With rev-vdW-DF2//r2SCAN+rVV10, we obtain for tetrakis(dimethylamido)hafnium adsorbed on a full inhibitor layer of dichlorodimethylsilane (bound by SiMe2Cl2 + H* → SiC2H6Cl* + HCl; 2.6 per nm²), less one molecule per cell, on amorphous Si3N4 with 4.3 NH2 and 4.3 NH per nm² (1.16 nm² cell) (remark: not checked against measurements; one patch of a glass that a learned potential made; the slab has a lower form) a molecular adsorption energy (negative if bound) of -0.77 eV.
Calculations on pentakis(dimethylamido)tantalum adsorbed on a full inhibitor layer of (dimethylamino)trimethylsilane (bound by SiMe3(NMe2) + H* → SiC3H9* + C2H7N; 0.7 per nm²) on SiOCH model surface of methylated a-SiO$_{2}$ (2.8 Si-CH$_{3}$/nm², 1.4 OH/nm²) (1.45 nm² periodic slab model) with optB88-vdW//r2SCAN+rVV10 (remark: not checked against measurements; one patch of a glass that a learned potential made; the slab may have a lower form) yield a molecular adsorption energy (negative if bound) of -1.11 eV.
Calculations on tetrakis(tert-butoxo)hafnium adsorbed on a-TiO$_{2}$ with a surface OH coverage of 4.1 per nm² (1.46 nm² periodic slab model) with ωB97M-V//r2SCAN+rVV10 (remark: not checked against measurements; crowded by its periodic images; one patch of a glass that a learned potential made) yield a molecular adsorption energy (negative if bound) of -2.58 eV.
Calculations on 1,2,4-triazole adsorbed on bare W(110) surface (1.13 nm² periodic slab model) with rev-vdW-DF2//r2SCAN+rVV10 (remark: this method missed its lab check on desorption) yield a molecular adsorption energy (negative if bound) of -2.18 eV.
With rev-vdW-DF2//r2SCAN+rVV10, we obtain for tricarbonyl(trimethylenemethane)ruthenium adsorbed on a full inhibitor layer of 1,3-dimethylimidazol-2-ylidene (bound by IMe → C5H7N2* + ½ H2; 3.8 per nm²), less one molecule per cell, on bare Ru(0001) surface (1.57 nm² periodic slab model) (remark: not checked against measurements; the adsorbed precursor has a lower state, perhaps behind a barrier) a molecular adsorption energy (negative if bound) of -0.70 eV.
With r2SCAN+rVV10, we obtain for Mo(CO)6 adsorbed on amorphous InGaZnO4 with 6.9 OH per nm² (1.16 nm² cell) (remark: not checked against measurements; one patch of a glass that a learned potential made; the slab has a lower form) a molecular adsorption energy (negative if bound) of -0.75 eV.
With ωB97M-V//r2SCAN+rVV10, we obtain for Ge2H6 adsorbed on dimerized (100) face of Si$_{0.5}$Ge$_{0.5}$ (2×1 reconstruction, every dimer atom singly H-terminated) (1.22 nm² periodic slab model) (remark: not checked against measurements; one random arrangement of the alloy) a molecular adsorption energy (negative if bound) of -0.51 eV.
Calculations on methylsilane adsorbed on amorphous HfO2 with 6.7 OH per nm² (1.19 nm² cell) with optB88-vdW//r2SCAN+rVV10 (remark: not checked against measurements; one patch of a glass that a learned potential made) yield a molecular adsorption energy (negative if bound) of -0.64 eV.
Calculations on ethanol adsorbed on a-Al$_{2}$O$_{3}$ with a surface OH coverage of 7.2 per nm² (1.11 nm² periodic slab model) with r2SCAN+rVV10 (remark: not checked against measurements; one patch of a glass that a learned potential made; the slab has a lower form) yield a molecular adsorption energy (negative if bound) of -1.18 eV.
Calculations on H2 adsorbed on hydroxylated monoclinic ZrO2(-111), with 4.5 bridging OH per nm², carrying the product of O-H* + MoO2Cl2 → O-MoO2Cl* + HCl (1.33 nm² periodic slab model) with optB88-vdW//r2SCAN+rVV10 (remark: not checked against measurements; the precursor's own reaction is doubtful) yield a molecular adsorption energy (negative if bound) of -0.18 eV.
Calculations on MoO2Cl2 adsorbed on a full inhibitor layer of 1-hexyne (bound by BuCCH → C6H9* + ½ H2; 5.6 per nm²) on clean TiN (100) facet (1.78 nm² periodic slab model) with rev-vdW-DF2//r2SCAN+rVV10 (remark: not checked against measurements) yield a molecular adsorption energy (negative if bound) of -0.44 eV.
Calculations on benzenethiol adsorbed on bare Cu(111) (0.88 nm² cell) with RPBE//r2SCAN+rVV10 (remark: not checked against measurements) yield a molecular adsorption energy (negative if bound) of 0.48 eV.
With HSE06-D3(BJ)//r2SCAN+rVV10, we obtain for tetrakis(dimethylamido)hafnium adsorbed on a full inhibitor layer of ethanol (bound by EtOH + OH* → C2H5O* + H2O; 5.6 per nm²) on Cu2O(100) with 5.6 bridging OH per nm² (a model of copper's native oxide) (1.43 nm² cell) (remark: not checked against measurements) a molecular adsorption energy (negative if bound) of -0.65 eV.
Calculations on MoOCl4 adsorbed on Si(100)-(2×1):H with one H per dimer atom (1.18 nm² periodic slab model) with optB88-vdW//r2SCAN+rVV10 (remark: not checked against measurements; an electron probably moves on adsorption) yield a molecular adsorption energy (negative if bound) of -0.92 eV.
Calculations on tetrakis(dimethylamido)hafnium adsorbed on AlN(0001) fully covered by NH$_{2}$ and NH$_{3}$ in a 3:1 ratio, one per top Al site (1.00 nm² periodic slab model) with ωB97M-V//r2SCAN+rVV10 (remark: not checked against measurements; the polar slab has an unscreened field) yield a molecular adsorption energy (negative if bound) of -0.89 eV.
Calculations on acetylacetone (enol) adsorbed on bare TiSi$_{2}$ (C54) (001) (1.57 nm² periodic slab model) with RPBE//r2SCAN+rVV10 (remark: not checked against measurements; the slab has a lower form) yield a molecular adsorption energy (negative if bound) of -0.76 eV.